Simulation summary

Compound; Space group; System; Functional; Remark; Result
reactant complex of the gas-phase abstraction Rh(Me-amd)(CO)2 + O → Rh(CH3NC(CH3)NCH2)(CO)2 + OH; -; "triplet; Me-amd: N,N'-dimethylacetamidinate"; ωB97M-V//ωB97X-D3(BJ); not checked against measurements; enthalpy at 298 K relative to the separated reactants -100.1 kJ/mol
ZnTe (F-43m) with 6.25% of the Zn atoms replaced by Al (1.1×10²¹ cm⁻³); -; regular array of uncharged dopant atoms, r2SCAN+rVV10-optimized cell of the undoped host, spin-orbit effects omitted; HSE06 on r²SCAN geometries; not checked against measurements; "band velocity relative to the undoped band's (corrected for the array's band folding, at the Fermi surface) 1; spectral weight kept by the unfolded band (at the Fermi surface) 82 %; share of the band on Al (at the Fermi surface) 12 %; share of the band on the replaced atom before doping (at the Fermi surface) 3.5 %"
hydroxylated (1̄11) surface of monoclinic HfO₂ with 2.3 terminal and 2.3 bridging OH groups per nm²; -; C atom (bonded to 3 H and Si) of intact adsorbed SiMeCl3, coverage 0.76 × 10¹⁴ cm⁻²; HSE06 ΔSCF on r²SCAN+rVV10 geometries; "not checked against measurements; at best metastable, as a reacted form is lower"; core-level C 1s binding-energy shift (relative to C bonded to 3 H and Si in gaseous SiMeCl3) -1.35 eV
aqueous oxidation of the Si-H bond of SiH-H on an edge of a ten-atom cage cut from silicon and capped with H, as on a (100) face (a cluster model of silicon) by ClO⁻; -; 3 extra explicit H2O, [etchant] = 1 M, multistep oxidation pathway; ωB97M-V/C-PCM//B3LYP-D4; "this method missed its lab check; only the oxidant's O transfer was searched, and its Cl transfer may be much faster"; "Gibbs energy barrier at 25 °C (largest rise from the reactants or any minimum reached first) 88.8 kJ/mol; log10 of the Eyring rate per bond in s⁻¹ (25 °C, 1 mol/L of etchant) -2.8"
Tb-substituted polar orthorhombic ZrO₂ with Tb on 6.25% of cation sites and 1.56% of the O sites vacant to compensate it; -; all stresses relaxed to zero, one SQS model Zr₃₀Tb₂O₆₃, homogeneous (not domain-wall) switching with polar and spacer layers swapped; LDA; "the same calculation in r2SCAN+rVV10 missed its lab check; real films switch at far lower fields"; "intrinsic coercive field from the path's steepest slope (forward) 8.3 MV/cm; intrinsic coercive field from the path's steepest slope (backward) 7.0 MV/cm"
Ir(111) with no preadsorbed species; -; "band of the bend of CH bonded to two C and Ir (mixed with the C-C stretch of CH bonded to two C and Ir; the 3rd highest in wavenumber of 5 such; 2 modes per cell) at the reacting site before the step C5H5* + H* → CpH (earlier: CpH dissociates at a bond to H), 1.0 nm² supercell"; PBEsol; such values missed their lab check in r2SCAN+rVV10; harmonic wavenumber (intensity-weighted mean) 1029 cm-1
fcc Cu Σ7 (321)[1̄11] symmetrical tilt boundary containing In; -; 1 solute atom per 0.96 nm²; RPBE; only its sign in r2SCAN was checked against measurements; Rice-Wang change in the work of separation per solute atom (negative if embrittling) (solute at its most stable site on either fracture surface) -0.44 eV
cubic Y2O3; Ia-3; Si on Y's site next to interstitial H, charge 0, on the Y site with 6 O at 2.28 Å, atom: O with 1 Si at 1.68 Å and 3 Y at 2.40 to 2.55 Å, 1.7 Å from the defect; PBEsol ΔSCF on r²SCAN geometries; such values missed their lab check; core-level O 1s binding-energy shift (relative to the perfect crystal) 1.23 eV
α-cristobalite SiO2(101) with 4.9 single silanols per nm²; -; "band of the bend of OH bonded to Si (mixed with the Si-O stretch of OH bonded to Si; the lower in wavenumber of 2 such; 2 modes per cell) at the reacting site after the step Hf-O-H* + AlMe3 → Hf-O-AlMe2* + CH4 (earlier: HfCl4 binds at O-H and loses Cl as HCl, then H2O replaces the grafted group's Cl with OH, releasing HCl (three times)), 1.6 nm² cell"; r²SCAN+rVV10; the product may have lower forms; share of the named motion in the band 56 %
O vacancy occupied by a single H atom in a-SnO₂; -; averaged over 7 sites, each with 3 Sn neighbours; HSE06; "a learned potential made the glass; not checked against measurements; in r2SCAN it would probably ionise first at some sites"; lowest single-hop barrier (charge +1, from H on metal to a hydroxyl) 0.91 eV
cubic GaAs; -; W-on-Ga substitution, charge 0, spin 1/2, about D2d symmetry, nucleus: As with 4 Ga at 2.45 to 2.46 Å, 4.71 Å from the atom with the most spin, mean of 8 alike; HSE06; "the ground state is unsure; the isotropic part lacks core polarization; in a test radical the isotropic part was over 25% off the all-electron value"; "principal ⁷⁵As hyperfine value (smallest in size) -0.15 MHz; principal ⁷⁵As hyperfine value (middle in size) -0.26 MHz; principal ⁷⁵As hyperfine value (largest in size) 2.80 MHz"
the aqueous conversion of [Y(SO4)(OH)(H2O)6] (dodecahedral, singlet, ligand bound by 1 sulfuryl O) to [Y(SO4)(OH)(H2O)4] (pentagonal bipyramidal, singlet, ligand bound by 2 sulfuryl O); -; "balanced by liquid water; ligand, in any protonation state: sulfate"; r²SCAN-D4/SMD//B3LYP-D4 with no outer waters; not checked against measurements; standard Gibbs energy change at 25 °C 3.8 kJ/mol
silicon (001)-2x1 passivated with hydrogen except at the sites involved; -; reaction GeH3SiH3(g) → GeH2SiH3* + H* (dissociative adsorption) at the two atoms of one dimer (bare Si and bare Si), 2.36 nm² surface cell; transition-state theory on rev-vdW-DF2//r²SCAN+rVV10; r2SCAN+rVV10 missed its lab check on barriers; "log10 of the rate constant of crossing the barrier in s⁻¹ (from the adsorbed state, 800 °C) 11.3; log10 of the rate constant of crossing the barrier in s⁻¹ (from the adsorbed state, 1000 °C) 11.5"
3C-SiC; F-43m; Zn on Si's site, 3C polytype, charge 0, spin 1, about C3v symmetry, nucleus: Si with 4 C at 1.87 to 1.90 Å, 1.87 Å from the atom with the most spin, mean of 6 alike; r²SCAN on HSE06 geometries; -; net spin on the atom (in its Voronoi cell) 0.007 electrons
monoclinic ZrO2; P21/c; Cu on Zr's site, net spin 1 μB at charge -2 and 0 μB at charge -3; HISS; such barriers missed their lab check, and real ones can be far lower; "classical capture barrier from the configuration-coordinate curves (electron capture at charge -2) 0.01 eV; Marcus capture barrier (electron capture at charge -2) 0.01 eV"
perovskite SrTiO₃ with 1 Sr replaced by Bi and 1 Ti by Sc in a supercell of 8 formula units; -; one quasi-random cell, stress-free, space group R3, pseudocubic axes a ≤ b ≤ c, single domain at 0 K and fixed strain; PBEsol; "the same calculation in r2SCAN+rVV10 missed its lab check; the cell is polar, so this may be a frozen ferroelectric's response; omits the quantum motion that keeps real SrTiO3 non-polar"; "permittivity between fields of ±1 MV/cm (along c) 71.3; polarization induced by 1 MV/cm (along c, in the stiffer sense) 5.01 μC/cm²; energy density stored at 1 MV/cm (along c, in the stiffer sense) 2.41 J/cm³; polarization induced by 1 MV/cm (along c, in the softer sense) 7.43 μC/cm²; energy density stored at 1 MV/cm (along c, in the softer sense) 4.10 J/cm³"
LaF₃ (0001); -; ligand transfer F* + NbCl5 → Cl* + NbFCl4, which hands Cl to a top La atom (originally bonded to 9 F), surface unit cell of 1.33 nm²; rev-vdW-DF2//r²SCAN+rVV10; "r2SCAN+rVV10 missed its lab check on barriers; a higher saddle may lie on the way; a lower path may exist"; "activation barrier (from the adsorbed state) 0.93 eV; transition-state energy (relative to the separated reactants) -0.49 eV; reverse barrier (from the adsorbed products) 0.13 eV"
RhF₆ adsorbed on the Rh(111) surface precovered with 6.0 × 10^14 NH/cm²; -; 1.01 nm² surface supercell; rev-vdW-DF2; "this method missed its lab check on clean surfaces; the layer rearranges into a higher form than its reference, and a lower one may exist"; "adsorption energy (negative if bound) -4.77 eV; change in adsorption energy from the clean surface (positive if weaker) -0.69 eV"
cubic In₂O₃; -; complex of a Mg-on-In substitution and F at an interstitial site, charge -1, spin 1/2, on the In site with 6 O at a mean 2.18 Å, about C1 symmetry, nucleus: O with 1 Mg at 2.01 Å and 2 In at 2.18 to 2.26 Å, with the most spin; PBEsol on HSE06 geometries; a lower, rearranged state exists; "isotropic ¹⁷O hyperfine coupling a -29.5 MHz; axial ¹⁷O hyperfine coupling b (A∥ = a + 2b) -105 MHz; quadrupole coupling eQVzz/h of ¹⁷O -10.4 MHz; net spin on the atom (in its Voronoi cell) 0.713 electrons"
InGaZnO₄; P2/m; complex of a Mg-on-Zn substitution and a N-on-O substitution, cation-ordered structure, O site coordinated by 2 Ga + 2 Zn, average distance 2.03 Å, total magnetic moment 1 μB for q = +2 and 0 μB for q = +1, metastable configuration for q = +2; r²SCAN + one-dimensional multiphonon theory with HSE06 coupling; "one charge is never the lowest (negative U); the pair isn't bound at some charges; from an extrapolated curve; such values missed their lab check badly, and real capture can be far faster"; direct multiphonon capture cross-section at 300 K (hole capture at charge +1) 3.9e-23 cm²
CH₃CH(CH₃)OH* dissociation to CH₃CH(CH₂)OH* and H* on the Mo(110) surface at a Cp precoverage of 2.3 nm⁻²; -; 1.75 nm² surface supercell; harmonic transition-state theory on optB88-vdW//rev-vdW-DF2; "the same calculation in rev-vdW-DF2 missed its lab check on clean surfaces' barriers; any barrier to entering the layer is left out; may be too fast, as any rise to the separated fragments isn't counted"; log10 of the reaction probability per collision from the gas (300 °C, if the layer doesn't block it) -3.0
a free-standing (101) film of 6 cation layers cut from rutile (P42/mnm) GeO2; -; 2×1 cell, with 5 HF taken up on each face per 46 Å² cell; r²SCAN+rVV10; "the same calculation in HSE06 missed its lab check; some molecules are loosely bound and turn easily; sensitive to the arrangement of H; the k-mesh can miss a band edge"; "ionisation energy (from the bulk band edge, face with the higher vacuum level) 8.13 eV; ionisation energy (from the bulk band edge, face with the lower vacuum level) 7.61 eV"
ionization equilibrium [Te(C₄H₃O₆)(OH)₄]⁻ ⇌ H⁺ + [Te(C₄H₂O₆)(OH)₄]²⁻ in water; -; ligand, in any protonation state: L-tartrate; PBE0-D3(BJ)/SMD//B3LYP-D4 with no outer waters and a literature proton hydration energy; "the same calculation in ωB97M-V/SMD missed its lab check; the method's mean absolute error on like measurements is 4.1 log units"; pKa at 25 °C 4.0
sapphire (Al₂O₃); -; complex of a Ca-on-Al substitution and a F-on-O substitution, charge +2, spin 1, about C1 symmetry, nucleus: O with 4 Al at 1.88 to 2.13 Å and 1 O at 2.14 Å, 7.11 Å from the atom with the most spin; DD-PBE0 on HSE06 geometries; -; "isotropic ¹⁷O hyperfine coupling a -31.7 MHz; axial ¹⁷O hyperfine coupling b (A∥ = a + 2b) -41.1 MHz; quadrupole coupling eQVzz/h of ¹⁷O -8.80 MHz; net spin on the atom (in its Voronoi cell) 0.498 electrons"
amorphous In-Ga-Zn oxide (In:Ga:Zn = 1:3:6); -; "O atom (bonded to 2 In and 1 Zn; 2.59 Å from the defect) at an O vacancy with one H 2.4 Å away (charge -1; as H on metal; the missing O was bonded to 2 In, 1 Ga and 1 Zn; the metals nearest to the vacant site are In at 1.7 Å, Ga at 1.9 Å, Zn at 2.3 Å, In at 2.6 Å and Zn at 3.4 Å)"; HSE06 on r²SCAN geometries; "such values missed their lab check; a learned potential made the glass; it may ionize in a larger cell; metals trap two of the electrons, and in HSE06 such forms are almost never as stable as charge +1"; quadrupole coupling C_Q of ¹⁷O 4.37 MHz
LiF (100); -; ligand transfer F* + Si(CH3)3(OCH3) → OCH3* + SiF(CH3)3, which hands OCH3 to a top Li atom (originally bonded to 5 F), surface unit cell of 1.18 nm²; rev-vdW-DF2//r²SCAN+rVV10; "r2SCAN+rVV10 missed its lab check on barriers; a lower path may exist; a surface atom is also pulled from its site; the product has a lower form"; overall barrier (largest rise from any state to a later one, desorption included) 2.85 eV
the reactant complex of the gas-phase oxidative addition Ru(cod)(CO)2 + CH3OH → RuH(CH3O)(cod)(CO)2; -; "singlet; cod: 1,5-cyclooctadiene"; PBE0-D3(BJ)//ωB97X-D3(BJ); not checked against measurements; enthalpy at 298 K relative to the separated reactants -33.2 kJ/mol
SiH₃CH₂CHCH₂(a) → CH₂CHCH₂(a) + SiH₃(a), CoSi₂(110), Co/Si termination; -; -; r²SCAN+rVV10//rev-vdW-DF2; not checked against measurements; reaction energy (each species adsorbed separately) -0.84 eV
the reaction AlH2(N(CH3)3)* → AlH2* + N(CH3)3* on Al/Cu-terminated θ-CuAl2(101); -; -; rev-vdW-DF2; this method missed its lab check; activation barrier from the adsorbed reactant 0.73 eV
reaction Al(CH3)* → Al* + CH3* on Al/Ir-terminated IrAl(110) precovered with 9.8 Al per nm²; -; 1.02 nm² surface supercell; RPBE//rev-vdW-DF2; the search may have missed a lower arrangement of the layer; "reverse activation barrier from the separately adsorbed products 0.70 eV; energy of the transition state less that on the clean surface, both relative to the gas -0.48 eV"
gaseous Al(NEt2)3; -; name: tris(diethylamido)aluminium; binary-encounter-Bethe (BEB) theory on G0W0 levels//ωB97X-D3(BJ); this method missed its lab check; peak total electron-impact ionization cross section 47.1 Å²
β-Si3N4(0001) with 6.0 NH2 and 6.0 NH per nm², then modified (NH2 replaced by Br: 0.7 per nm²); -; recoil ejection of Br from the surface, kick along the outward normal to the Br atom, which has 1 Br-Si bond to the surface and lies 0.28 Å below the highest atom, 1.50 nm² cell at 0 K, one trajectory after a recoil of 6.064 eV; r²SCAN molecular dynamics; -; "magnetic moment within the Br's atomic spheres (at 14.8 fs) 0.00 μB; magnetic moment within the Br's atomic spheres (at 28.3 fs) 0.00 μB; magnetic moment within the Br's atomic spheres (at 44.8 fs) 0.00 μB; magnetic moment within the Br's atomic spheres (at 61.3 fs) 0.00 μB; magnetic moment within the Br's atomic spheres (at 79.3 fs) 0.00 μB"